Calculated properties

hexagonal CdS, -1.2% biaxial strain in the (11-20) plane by rSCAN -> mean electron effective mass 0.15 electron masses [measured: unstrained CdS (P63mc): electron mass = 0.2 m_e (300 K)]
In2Ga3AlP6 in Cm by PBE -> mean electron effective mass 0.12 electron masses
K₂PdCl₄ in P4/mmm, No. 123 by r²SCAN -> mean electron effective mass 1.08 electron masses
ZrGeSi₂O₈ in C2/m, No. 12, at 6 GPa by PBEsol -> mean electron effective mass 0.92 electron masses
open-framework Si (Si24), -1.5% biaxial strain in the (100) plane by PBE -> mean electron effective mass 0.28 electron masses [measured: unstrained Si (phase not stated): electron mass = 0.19 m_e (lowest value of the anisotropic mass)]
Ba₂MgBr₆ in P3̄m1, No. 164 by AM05 -> mean electron effective mass 0.43 electron masses
ZrSiN₂O in Cc, No. 9 by PBE -> mean electron effective mass 2.25 electron masses
Mg₂SnSiN₄ in I4̄, No. 82 by LDA -> mean electron effective mass 0.26 electron masses
AlBN₂ in P4̄m2, No. 115 by PBEsol -> mean electron effective mass 0.42 electron masses
Sc3In2AlN6 in P3m1 by AM05 -> mean electron effective mass 0.26 electron masses
Mg₂GeO₄ in P3̄m1, No. 164 by r²SCAN -> mean electron effective mass 0.39 electron masses
AuNaTe4 in P2/c by PBE+D3 (remark: doubtful: the gap is so narrow that the bands may be inverted) -> mean electron effective mass 0.27 electron masses
K₂ClBr in P4/mmm, No. 123, at 4.5 GPa by SCAN -> mean electron effective mass 0.39 electron masses
Ca2TiSnO6 in Pmm2 by PBEsol (remark: doubtful) -> mean electron effective mass 1.68 electron masses
BaCdPF in P4/nmm by r²SCAN -> mean electron effective mass 0.28 electron masses
Mg3GeO4 in Cm by rev-vdW-DF2 -> mean electron effective mass 0.46 electron masses
Na₄SSe in Amm2, No. 38, on the lattice of Ag4SSe by PW91 -> mean electron effective mass 0.33 electron masses
Na₂PNO₆ in Pm, No. 6 by AM05 -> mean electron effective mass 1.04 electron masses
As2SeTe2 in R-3m by PBE+D3(BJ) (remark: doubtful: the gap is so narrow that the bands may be inverted) -> mean electron effective mass 0.07 electron masses
KScHf2O6 in Amm2 by PBEsol (remark: doubtful) -> mean electron effective mass 1.86 electron masses
AlB₇N₈ in Fmm2, No. 42 by GFN1-xTB (tight binding) (remark: doubtful: it relaxed to a cell whose proportions differ from the given one's by over 8%) -> mean electron effective mass 1.27 electron masses
CrF₂ in P2₁/c, No. 14 by PBEsol+U (remark: doubtful) -> mean electron effective mass 2.68 electron masses
Pb₄SSe₂Te in Pm, No. 6 by r²SCAN -> mean electron effective mass 0.37 electron masses
GeSi₂O₆ in C222, No. 21 by PW91 -> mean electron effective mass 0.56 electron masses
Ca₂Br₃Cl in Pm, No. 6 by r²SCAN -> mean electron effective mass 0.78 electron masses
LiTl2Bi3Se6 in C2/m by PBE -> mean electron effective mass 0.17 electron masses
LiC in Immm, +3% biaxial strain in the (010) plane by GLLB-SC (remark: doubtful: the differences between the cells may be largely numerical noise or rounding) -> mean electron effective mass 0.74 electron masses
Sc₂In₂Al₃N₇ in Cm, No. 8, -0.75% biaxial strain in the (001) plane by PBEsol -> mean electron effective mass 0.80 electron masses
SnC in P3m1, No. 156 by PBE -> mean electron effective mass 0.07 electron masses
Tl₂SrPbI₆ in C2/m, No. 12 by r²SCAN -> mean electron effective mass 0.38 electron masses
cubic BaCl₂, -0.75% uniaxial strain along [001] by PBE -> mean electron effective mass 0.40 electron masses
TiO₂ in Fm3̄m, No. 225, on the lattice of ZrO2 by PBE -> mean electron effective mass 0.99 electron masses [measured: unstrained TiO2 (anatase, I41/amd): electron mass = 1 m_e (smallest effective mass, slightly oxygen-deficient)]